Simulation summary

DD-RSH-CAM run on alpha-aluminium oxide, substitutional Na on the Al site finished: nearest-neighbor Na-O distance (charge state 0) = 1.95 Å, Na displacement from the ideal lattice site, charge state 0 = 0.30 Å, nearest-neighbor Na-O distance (charge state -1) = 2.03 Å, Na displacement from the ideal lattice site, charge state -1 = 0.16 Å, nearest-neighbor Na-O distance (charge state -2) = 2.03 Å, Na displacement from the ideal lattice site, charge state -2 = 0.15 Å
ωB97M-V//ωB97X-D3(BJ) run on gas-phase abstraction Cu(iPr-amd) + H → Cu(CH3CH(CH2)NC(CH3)NCH(CH3)CH3) + H2, iPr-amd: N,N'-diisopropylacetamidinate finished: Eckart tunnelling correction κ for the highest-energy TS at 100 °C = 4, Eckart tunnelling correction κ for the highest-energy TS at 200 °C = 2.4, Eckart tunnelling correction κ for the highest-energy TS at 300 °C = 1.9, Eckart tunnelling correction κ for the highest-energy TS at 400 °C = 1.6
CCSD(T)//ωB97X-D3(BJ) run on the gas-phase dissociative ionization e⁻ + SnH2Et2 → SnH2Et + C2H5⁺ + 2 e⁻ (remark: not checked against measurements) finished: thermochemical onset at 0 K = 10.88 eV
PBEsol on HSE06 geometries run on wurtzite gallium(III) nitride, gallium–nitrogen divacancy (V_Ga–V_N), charge -1, spin 1/2, about C1 symmetry, nucleus: N with 3 Ga at 1.92 to 1.93 Å, with the most spin finished: isotropic ¹⁴N hfcc = 23.1 MHz, ¹⁴N anisotropic hyperfine constant b (A∥ = a + 2b) = 27.6 MHz, C_Q(¹⁴N) = 2.19 MHz, Voronoi spin population of the atom = 0.608 electrons